DFT results

Q: What does ωB97X-D3(BJ) give for the transition state of the gas-phase protolysis NiCp2 + HBr → NiCpBr + CpH (triplet path)?
A: The magnitude of the imaginary vibrational frequency is 79 cm⁻¹, the Σq_Hirshfeld (atoms of reactant 1) is 0.00 e and the sum of atomic spin populations over the first reactant is 1.97.

Task: estimate the B3LYP-D4/C-PCM result for the second transition state in the aqueous cleavage of the Si-N bond of Si(NH2)F2-NHSiH3 (a cluster model of silicon nitride) by HF2⁻ with NH4⁺ (3 further explicit waters, etchant at 1 mol/L, its parts already together, associative path; at this point: H transfer).
Answer: magnitude of the imaginary vibrational frequency 797 cm⁻¹

Q: What does B3LYP-D4/C-PCM give for the first TS of the aqueous Sc(OH)₂(H₂O)-NHSc(OH)₂(H₂O) + HCl reaction (Sc-N bond breaking, cluster model of ScN) (3 further explicit waters, etchant at 1 mol/L, its parts already together, a path on which the metal first binds the new group; at this point: Sc-Cl forms)?
A: The magnitude of the imaginary vibrational frequency is 84 cm⁻¹ and the bond angle between the attacking and departing groups is 74 deg.

Task: estimate the ωB97X-D3(BJ) result for the transition state of the oxygen-transfer reaction CuI + N₂O → CuOI + N₂ in the gas phase (2-step triplet route, step 1).
Answer: magnitude of the imaginary vibrational frequency 175 cm⁻¹, Cu–N bond length (additional bond between the reactants) 1.87 Å, Cu-N Mayer bond order (extra bond between the reactants) 0.83, Σq_Hirshfeld (atoms of reactant 1) 0.17 e and sum of atomic spin populations over the first reactant 0.60

Q: What does B3LYP-D4/C-PCM give for the second transition state in the aqueous cleavage of the Ga-N bond of Ga(OH)2(H2O)-NHGa(OH)2(H2O) (a cluster model of GaN) by two HF (3 further explicit waters, etchant at 1 mol/L, its parts already together, a path on which the metal first binds the new group; at this point: Ga-F forms)?
A: The magnitude of the imaginary vibrational frequency is 108 cm⁻¹ and the bond angle between the attacking and departing groups is 84 deg.

Task: estimate the B3LYP-D4/C-PCM result for the first transition state in the aqueous cleavage of the Si-O bond of SiH(SiH3)2-OH (a cluster model of silicon) by F⁻ (3 further explicit waters, etchant at 1 mol/L, associative path; at this point: Si-F forms).
Answer: magnitude of the imaginary vibrational frequency 81 cm⁻¹

Task: estimate the ωB97X-D3(BJ) result for the transition state for the gas-phase protolysis reaction GeH(OCH₃)₃ + CH₃OH → Ge(OCH₃)₄ + H₂ (reaction path with 2S+1 = 1).
Answer: magnitude of the imaginary vibrational frequency 1333 cm⁻¹, Ge–H bond length (additional bond between the reactants) 1.96 Å, Ge-H Mayer bond order (extra bond between the reactants) 0.15 and Σq_Hirshfeld (atoms of reactant 1) -0.06 e

Q: What does ωB97X-D3(BJ) give for the transition state of the gas-phase abstraction Rh(EtCp)(CO)2 + CH3 → Rh(cyclo[C(CH2CH2)CHCHCHCH])(CO)2 + CH4 (reaction path with 2S+1 = 2)?
A: The magnitude of the imaginary vibrational frequency is 1848 cm⁻¹, the Σq_Hirshfeld (atoms of reactant 1) is 0.03 e and the sum of atomic spin populations over the first reactant is 0.51.